Computed values

## interstitial C atom in the subsurface layers of the Si/Ti-terminated Ti5Si3(0001) slab, 2.1 C/nm², most stable site at a depth of 2.15–4.3 Å
BEEF-vdW on rescaled rev-vdW-DF2 geometries results
remark: the same calculation in rev-vdW-DF2 missed its lab check on pure metals
absorption energy E_abs (C from gaseous CH4 minus 2 H2, negative values exothermic): -0.91 eV
energy relative to adsorbed C: -1.97 eV

## a-InZnO (In:Zn = 1:2), O atom (neighbours Zn at 2.02 Å (which has 4 O), Zn at 2.06 Å (4 O), Zn at 2.09 Å (4 O), In at 2.12 Å (5 O); 2.34 Å from the defect) at an O vacancy (charge +2; the missing O was bonded to 3 In and 2 Zn; nearest metals Zn at 2.2 Å, In at 2.4 Å, In at 2.4 Å, Zn at 2.4 Å and In at 2.6 Å)
r2SCAN with half a core hole results
remark: such values missed their lab check; a learned potential made the glass
O K-edge absorption onset shift relative to the same atom without the defect: 0.37 eV
centre-of-gravity shift of the O K-edge absorption spectrum with respect to the same atom in the defect-free cell: -0.23 eV

## hydroxylated m-HfO2(-111) with terminal and bridging OH coverages of 2.3 and 2.3 nm⁻², C atom (in C5H7O2; bonded to 3 H and C; one of 2 alike) of reacted acetylacetone (enol) (split into C5H7O2 (on Hf) and H (on O)), surface coverage 0.76 nm⁻²
r2SCAN ΔSCF on r2SCAN+rVV10 geometries results
remark: not checked against measurements; other products may be lower
ΔBE(C 1s) relative to the C bonded to 3 H and C in gaseous acacH, average of 2 such atoms: -0.68 eV
initial-state part of the C 1s shift (relative to C bonded to 3 H and C in gaseous Hacac, a mean over 2 such atoms): 0.44 eV
final-state (screening) part of the C 1s shift (relative to C bonded to 3 H and C in gaseous Hacac, a mean over 2 such atoms): -1.12 eV

## first transition state in the aqueous cleavage of the Si-Si bond of Si(OH)3-Si(GeH3)3 (a cluster model of SiGe) by water, 3 further explicit waters, in pure water, direct path with no adduct; at this point: Si-O forms, Si-Si breaks and H transfer
ωB97M-V/SMD//B3LYP-D4 results
Si(central)–Si(leaving) Wiberg index: 0.39
q_IAO(central Si): 1.79 e
IAO atomic charge on the departing Si atom: -0.33 e
bond order (Wiberg) of the nascent Si–O bond: 0.53

## SiH2Cl on Si-precovered (8.9 nm⁻²), Si-terminated Mo3Si(110), supercell area of 1.35 nm²
r2SCAN+rVV10//rev-vdW-DF2 results
remark: the same calculation in rev-vdW-DF2 missed its lab check on clean surfaces
ΔE_form with SiH4, HCl and H2 gases as the energy reference: -1.71 eV
change in adsorption energy relative to the clean surface (positive = weaker binding): 0.31 eV

## gas-phase oxidative addition Cu(hfac) + SiH2Cl2 → Cu(SiH2Cl)(hfac)Cl, hfac: hexafluoroacetylacetonate
r2SCAN-D4//ωB97X-D3(BJ) results
remark: the same calculation in ωB97M-V missed its lab check on transition metals' reaction enthalpies; a species has a lower, rearranged form; a species is a high-lying triplet, not what would really form
ΔH of reaction at 298 K: 96.5 kJ/mol

## sphalerite-type ZnS(110) with one H2S for each top-layer Zn, one third of them dissociated into SH and H, C atom (in C2H6S; bonded to 3 H and C) of reacted EtSH (bonded to the surface, from which H2S came loose), surface coverage 0.82 nm⁻²
PBEsol ΔSCF on r2SCAN+rVV10 geometries results
remark: its lab check passed, but had no case like this; the surface is metastable, as it has a lower form; other products may be lower
C 1s BE (vs. E_vac of the adsorbate-free surface, one-point calibration to experiment): 290.04 eV

## single Mn adatom on Ru(0001), with a quarter layer of O in hcp hollows (2×2), unreacted adsorbed state
RPBE results
remark: the same calculation in r2SCAN+rVV10 missed its lab check
−E_ads, relative to the free atom (positive for stable adsorption): 2.54 eV

## amorphous In-Ga-Zn-O (In:Ga:Zn = 1:2:1), Ga atom (bonded to 4 O; 3.00 Å from the defect) at interstitial H (charge +1; as a hydroxyl; nearest metals Ga at 2.5 Å, Zn at 2.5 Å, Zn at 2.6 Å, In at 2.8 Å and Ga at 3.0 Å)
LAK on r2SCAN geometries results
remark: such values missed their lab check; a learned potential made the glass
⁷¹Ga NMR quadrupolar coupling parameter C_Q: 13.3 MHz

## gas-phase dissociation InMe2(SiMe3) → InMe2 + SiMe3
CCSD(T)//ωB97X-D3(BJ) results
remark: not checked against measurements
bond dissociation energy at 0 K: 2.68 eV

## monoclinic ZrO2 [P21/c], C on O's site next to Mg on Zr's site, charge 0, spin 1, on the O site with 3 Zr at a mean 2.09 Å, about C1 symmetry, nucleus: Mg with 6 O at 2.00 to 2.34 Å and 1 C at 2.40 Å, part of the defect, 2.4 Å from the atom with the most spin
DD-PBE0 on HSE06 geometries results
remark: the sign means little, as η is near 1
²⁵Mg NQCC: -3.76 MHz

## a-InZnO (In:Zn = 2:1), Zn atom (bonded to 4 O; 3.81 Å from the defect) at interstitial H (charge -1; as H on metal; nearest metals In at 1.8 Å, In at 1.9 Å, In at 3.0 Å, In at 3.4 Å and Zn at 3.7 Å)
r²SCAN results
remark: such values missed their lab check; a learned potential made the glass; usually not the lowest form at this charge; includes a lasting rearrangement of the glass
⁶⁷Zn NMR quadrupolar coupling parameter C_Q: 13.8 MHz
electric-field-gradient (EFG) asymmetry η: 0.73

## ZnF2(110) facet, reaction Zn* + F* + Hacnac(g) → Zn(acnac)* + HF(g) (acnac = 4-iminopent-2-en-2-olate) at a top Zn atom (originally bonded to 5 F), 1.65 nm² supercell
ωB97M-V//r2SCAN+rVV10 results
remark: not checked against measurements
ΔE_uptake of the ligand: -0.65 eV

## bare tetragonal SrTiO3(001), TiO2-ended, ordered monolayer of the phosphonic acid C12H27O3P (R-PO(OH)2 → RPO3H* + H*, R = dodecyl, H* on a surface anion)
r2SCAN+rVV10 on rev-vdW-DF2 geometries results
remark: not checked against measurements; a small difference, which magnifies errors
reaction energy per additional molecule as coverage goes from 2.20 to 3.30 nm⁻² (negative if favourable): -4.9 eV

## a-SnO2, one Kr atom, at the minimum-energy site of one simulation cell, centre 1.43 Å from the closest atom of the guest-free glass, closest contact Kr···O = 2.61 Å
rev-vdW-DF2 on r2SCAN+rVV10 geometries results
remark: not checked against measurements; a learned potential made the glass; bonds of the glass change
gas insertion energy E_ins (w.r.t. the free gas, negative for binding): 2.89 eV

## amorphous In-Ga oxide (In:Ga = 1:2), O atom (bonded to 2 In and 1 Ga; 3.66 Å from the defect) at an O vacancy with one H 3.6 Å away (charge -1; as H on metal; the missing O was bonded to 1 In and 2 Ga; the metals nearest to the vacant site are In at 1.5 Å, Ga at 1.7 Å, In at 2.5 Å, Ga at 3.0 Å and Ga at 3.3 Å)
r²SCAN results
remark: such values missed their lab check; a learned potential made the glass; metals trap two of the electrons, and in HSE06 such forms are almost never as stable as charge +1
¹⁷O NMR quadrupolar coupling parameter C_Q: 4.99 MHz
electric-field-gradient (EFG) asymmetry η: 0.59

## single Pt atom inserted into an amorphous SiCN:H network with 39 at.% H, net charge 0, mean of per-cell minimum-energy sites
HSE06 on r2SCAN geometries results
remark: not checked against measurements; the glass is a bond-switching model
formation energy with μ_Pt set to the energy of an isolated Pt atom: -4.40 eV

## platinum dialuminide [Fm-3m], P trapped at a vacancy of Pt, P at a site neighboring 8 Al
r²SCAN results
shortest phosphorus-aluminum distance: 2.61 angstrom
off-center displacement of P from the vacancy at the nearest ideal Pt site: 0.00 angstrom

## niobium [Im-3m], free-standing 1.17 nm thick (110) film, 5 atomic planes, ordered array of 6.4 H adatoms per nm² on the upper surface, at 300 K, current flow in the [001] direction
PBEsol on rescaled r2SCAN geometries results
remark: not checked against measurements
width-normalized ballistic conductance at ΔE_F = -0.2 eV: 24.3 G₀/nm
width-normalized ballistic conductance at ΔE_F = -0.1 eV: 23.2 G₀/nm
width-normalized ballistic conductance at ΔE_F = +0.1 eV: 21.4 G₀/nm
width-normalized ballistic conductance at ΔE_F = +0.2 eV: 20.5 G₀/nm

## the reaction 3 Cu(P(CH3)3)Cp(g) + 4 Al(CH3)3(g) → Cu3Al(s) + 3 AlCp(g) + 3 P(CH3)3(g) + 12 CH3(g)
optB88-vdW//rev-vdW-DF2 results
remark: this method missed its lab check, putting depositions too far uphill
electronic contribution to the reaction energy: 21.62 eV
Gibbs reaction energy at 200 °C, all gases at 1 bar each: 13.58 eV
Gibbs reaction energy at 300 °C, all gases at 1 bar each: 12.17 eV
Gibbs reaction energy at 400 °C, all gases at 1 bar each: 10.78 eV

## otherwise Cl-terminated Si(001)-(2×1), reaction GeH3SiH3(g) → GeH2SiH3* + H* (dissociative adsorption) at the two atoms of one dimer (bare Si and bare Si), cell area 2.36 nm²
RPBE//r2SCAN+rVV10 results
remark: not checked against measurements
initial-state adsorption energy ΔE_ads (negative if energetically favourable): -0.08 eV
product energy relative to the isolated reactants: -1.66 eV

## a-Nb2O5, one H2O molecule, at one cell's bottleneck, in a ring of 5 Nb and 5 O atoms, centred 1.65 Å from the nearest atom of the undisturbed glass, closest contact H to O 2.17 Å
r2SCAN+rVV10 results
remark: not checked against measurements; a learned potential made the glass; bonds of the glass change; for the intact gas, which may also react with the glass; one of the path's saddles is unconfirmed, so the barrier may be too low; a lower path may be missing
activation energy for permeation, from the gas phase to the top of the easiest path through the glass: 0.39 eV
diffusion barrier (highest point on the lowest-barrier path through the glass, relative to the lowest-energy site): 1.32 eV
ZPE correction to the activation energy of permeation: 0.12 eV

## monoclinic gallium oxide, Si_Ga-Li_Ga associate, charge +1, spin 1, on the Ga site with 4 O at a mean 1.84 Å and the Ga site with 4 O at a mean 1.84 Å, about C1 symmetry, nucleus: Ga with 6 O at 1.91 to 2.09 Å, 2.0 Å from the atom with the most spin
r2SCAN on HSE06 geometries results
site spin magnetisation (Voronoi-cell integration): -0.008 electrons

## threefold-coordinated In atom (two P neighbors, one O neighbor, one dangling bond) near the Al2O3/In-terminated InP(001) interface, 0.4 Å into the InP from interface 2, the lower cation-terminated (001) face of InP against Al2O3, total charge +1, reaction: In-H → bare In + H in a nearby bond
HISS results
remark: one path at one site in one model; the bonds that change differ from those named; not checked against measurements
transition-state total energy relative to the neutral passivated site plus a hole at the InP valence-band edge: 0.40 eV

## OH-terminated α-Al2O3(1-102) with terminal and bridging OH densities of 4.1 and 4.1 nm⁻², respectively, surface Al atom (bonded to 5 O, and to Cl of the adsorbate; 1.6 Å below the adsorbate-free surface's top heavy atom) beside reacted SiCl4 (split into Cl3Si (on O) and Cl (on Al)), surface coverage 0.82 nm⁻²
r2SCAN ΔSCF on r2SCAN+rVV10 geometries results
remark: its lab check passed, but had no case like this; other products may be lower
Al 2p3/2 CLS relative to the substrate component: 0.30 eV
initial-state contribution to the Al 2p3/2 core-level shift relative to the substrate peak: 0.24 eV
relaxation contribution to the Al 2p3/2 chemical shift with respect to the substrate peak: 0.06 eV

## gaseous TeMe(NEt2), name: (diethylamido)(methyl)tellurium
binary-encounter-Bethe (BEB) theory on Hartree-Fock orbitals with an ωB97M-V threshold results
remark: not checked against measurements
electron ionization (EI) cross-section peak energy: 69 eV

## amorphous SiO2 (OSiMe3: 2.1 nm⁻², OH: 2.1 nm⁻²), C atom (in C4H13HfO4; bonded to 3 H and O; C-O 1.44 Å) of reacted Hf(OMe)4 (turned into C4H13HfO4 (with H from the slab, on O)), surface coverage 0.69 nm⁻²
PBEsol ΔSCF on r2SCAN+rVV10 geometries results
remark: its lab check passed, but had no case like this; one small patch, and a learned potential made the glass; the surface is metastable, as it has a lower form; other products may be lower
C 1s BE (vs. E_vac of the adsorbate-free surface, one-point calibration to experiment): 291.42 eV

## reaction Rh(C2H4)2(Cp)* → Rh(C2H4)2* + (Cp)* on Rh(111) precovered with 5.1 H per nm², supercell area of 1.57 nm²
RPBE//rev-vdW-DF2 results
remark: the path may rise further; only an estimate, as no saddle converged; the reactant is unbound in this method, so this means little
activation energy (E_a) relative to the adsorbed reactant state: 0.97 eV

## the reaction HCOOH* → COOH* + H* on Mo(321) precovered with 2.7 CH2CHCH2 per nm², 1.11 nm² cell
rev-vdW-DF2 results
remark: not checked against measurements
reaction energy E_rxn, non-interacting separate adsorbates: -0.53 eV

## gas-phase decomplexation of pyridine from WCl5(py), py: pyridine
B2GP-PLYP-D3(BJ)//ωB97X-D3(BJ) results
remark: not checked against measurements
bond dissociation energy at 0 K: 1.45 eV

## amorphous In-Ga-Zn-O (In:Ga:Zn = 2:1:2), O atom (bonded to 2 In and 1 Zn; to 3 In and 1 Zn without the defect; 3.48 Å from the defect) at an O vacancy (charge +2; the missing O was bonded to 2 In, 1 Ga and 1 Zn; nearest metals Ga at 1.6 Å, Zn at 2.1 Å, In at 2.6 Å, In at 2.8 Å and Zn at 3.4 Å)
LAK on r2SCAN geometries results
remark: such values missed their lab check; a learned potential made the glass
¹⁷O NMR quadrupolar coupling parameter C_Q: 5.12 MHz

## AlH3 adsorbate on Pt(111)
detailed balance with unit sticking on optB88-vdW//rev-vdW-DF2 results
remark: the same calculation in rev-vdW-DF2 missed its lab check on binding energies
base-10 logarithm of the desorption rate constant in s⁻¹ at 200 °C: -18.0
base-10 logarithm of the desorption rate constant in s⁻¹ at 300 °C: -12.1
base-10 logarithm of the desorption rate constant in s⁻¹ at 400 °C: -7.9